Calculated properties

HISS gives the (100) face of NbNi2Al5 (space group I4/mmm, no. 139) (7.9 Å slab) a calculated bandgap of 0.00 eV. HSEsol gives the (110) face of gallium niobate (space group I41md, no. 109) (9.3 Å slab) an electron affinity of 4.98 eV. PET-OMat-S (machine-learned potential) gives Zn3Se2Te (space group P63mc, no. 186) an elastic stiffness constant C44 of 19.56 GPa and a ν (Hill average) of 0.298. DFT-HSE06 predicts that Ag6NiRh2Au3 (space group Cmmm, no. 65) has a density of states within about 0.4 eV of the Fermi energy of 0.331 states/eV per atom, a spin polarization ratio near the Fermi energy of -23.59 %, a largest atomic spin magnetic moment of 0.985 μ_B and a formation energy referenced to the P4/mmm phases of Ag2NiAu and Ag2RhAu of -45.70 meV atom⁻¹. DFT-HSE06 predicts that the (100) face of Ag4Al3 (space group Immm, no. 71) (7.6 Å slab) has a vacuum work function of 4.21 eV. DFT-r2SCAN gives the (10-10) face of Hg2NbF6 (space group P-31m, no. 162) (4.3 Å slab) a density of states within about 0.2 eV of the Fermi energy of 0.540 states/eV per atom. MACE-MPA-0 (machine-learned potential) predicts that Fe4PtPd (space group F-43m, no. 216) has a Voigt–Reuss–Hill shear modulus of 80.01 GPa, an E_Hill of 207.4 GPa, an elastic stiffness constant C11 of 258.1 GPa, an elastic stiffness constant C12 of 124.9 GPa, an elastic stiffness constant C44 of 90.42 GPa and a ν (Hill average) of 0.296. AM05 predicts that sodium on the lithium site in a sheet of Li2PdI6 (1 of 8 replaced) has a valence band maximum below the vacuum level of 6.12 eV. DFT-r2SCAN gives the (110) face of Fe2Al (space group I4/mmm, no. 139) (10.1 Å slab) a vacuum work function of 4.67 eV. DFT-PBEsol predicts that a neutral beryllium-on-zinc antisite (site 2 of 3) in Be2Zn3Se5 (space group R3m, no. 160) (40-atom simulation cell, with respect to the elemental phases) has an E_f of -0.29 eV. PET-OMat-S (machine-learned potential) predicts that MnCo (space group Pm-3m, no. 221) has an atomic volume of 11.6 Å^3/atom. DFT-PBEsol predicts that phosphorus on the oxygen site in Ra2LuMoO6 (space group I4/mmm, no. 139) (1 of 18 replaced) has a density of states within about 0.4 eV of the Fermi energy of 0.307 states/eV per atom. DFT-HSE06 predicts that HfNb2Zr3GeSi2 (space group Amm2) has a ΔEf of -0.64 eV atom⁻¹. DFT-r2SCAN gives potassium iron trifluoride (space group Pm-3m, no. 221) (remark: doubtful: the run may have ended in a false, metastable or unconverged electronic or spin state) a density of states within about 0.4 eV of the Fermi energy of 0.652 states/eV per atom. PET-OMAD-S (machine-learned potential) gives Ba3Mg6Cu2AgIn3 (space group Fmm2, no. 42) (remark: doubtful: it relaxed to a cell whose proportions differ from the given one's by over 8%) a bulk modulus K of 36 GPa. DFT-HSE06 predicts that the (001) face of ReO3-type calcium hexafluorozirconate (12.8 Å slab) has a calculated bandgap of 8.86 eV. DFT-r2SCAN gives the (110) face of TiNb3 (space group Fm-3m, no. 225) (13.8 Å slab) a vacuum work function of 4.54 eV. rVV10 predicts that an isolated sheet of V3Te2 (space group I4/mmm, no. 139) (3 layers thick) has a vacuum work function of 4.02 eV. DFT-r2SCAN predicts that Cd substituting for Mg (12-fold site) in Mg2Ge (space group P4/nmm) (1 in 16) has a lattice constant a of 4.201 angstrom, a c-axis lattice parameter of 6.925 angstrom, an average bond length at the dopant site (12 nearest neighbors) of 3.010 angstrom and a lattice volume change on a per-atom basis of 0.137 %. vdW-DF-cx gives the (100) surface of CaScPt2Al (space group I-4m2) (12.5 Å film) a density of states within about 0.2 eV of the Fermi energy of 0.566 states/eV per atom. PET-OMat-S (machine-learned potential) gives PdRhNi2AsP (space group P4mm, no. 99) a bulk modulus K of 183 GPa. DFT (LDA) gives an isolated sheet of In2HfSe3 (space group P21/m, no. 11) (2 layers thick) a calculated bandgap of 0.23 eV. DFT-PBEsol predicts that lithium on the palladium site in SrRhPdP2 (space group I-4m2, no. 119) (1 of 5 replaced) has a density of states within about 0.4 eV of the Fermi energy of 0.551 states/eV per atom. r²SCAN+rVV10 gives SrAcFeO4 (space group I4mm, no. 107) a density of states within about 0.4 eV of the Fermi energy of 0.142 states/eV per atom, a spin polarization ratio near the Fermi energy of -56.91 % and a largest atomic spin magnetic moment of 3.869 μ_B. DFT-HSE06 gives the (010) surface of Co7Ga3 (space group C2/m) (4.0 Å film) (remark: doubtful: it includes the strain energy of another functional's geometry) a surface formation energy of 1.41 J/m^2. DFT-PBEsol gives the (001) face of Mn2VS4 (space group C2/m, no. 12) (10.4 Å slab) a density of states within about 0.2 eV of the Fermi energy of 0.739 states/eV per atom, a spin polarization ratio near the Fermi energy of -9.82 % and a largest atomic spin magnetic moment of 2.625 μ_B. HSEsol predicts that tungsten on the molybdenum site in Nb2Mo2AlC3 (space group P63/mmc, no. 194) (6.25% W doping) has a density of states within about 0.4 eV of the Fermi energy of 0.350 states/eV per atom. DFT-r2SCAN gives silver on the palladium site (next to 2 Pd, 6 Ru and 4 Ta) in Ta2Ru3Pd3 (space group Pmmm, no. 47) (1 of 12 replaced) a lattice constant a of 3.910 angstrom, a lattice constant b of 4.014 angstrom, a c-axis lattice parameter of 7.559 angstrom, an average bond length at the dopant site (12 nearest neighbors) of 2.780 angstrom and a lattice volume change on a per-atom basis of 0.411 %. DFT-r2SCAN gives NbW3Pt2Al6 (space group R3m, no. 160) a density of states within about 0.4 eV of the Fermi energy of 0.340 states/eV per atom, a Voigt–Reuss–Hill shear modulus of 128.6 GPa, an E_Hill of 318.8 GPa, a formation energy referenced to the R-3m phases of W2PtAl3 and Nb2PtAl3 of -17.71 meV atom⁻¹, a ν (Hill average) of 0.240 and a longitudinal sound speed in the polycrystalline material of 5.809 km s⁻¹. DFT-PBEsol gives Ag3AuSn2S4Te2 (space group P1) a calculated bandgap of 0.72 eV. HISS gives a thin (100)-oriented layer of Ba3Al2Sn2 (≈11 Å thick, Al → In substitution at the outermost Al sites) a calculated bandgap of 0.00 eV. DFT-HSE06 predicts that Rh substituting for Zn in spinel ZnGa2O4 (space group Fd-3m) (12.5% Rh) has a lattice constant a of 8.364 angstrom, an average bond length at the dopant site (4 nearest neighbors) of 2.086 angstrom and a lattice volume change on a per-atom basis of 1.020 %.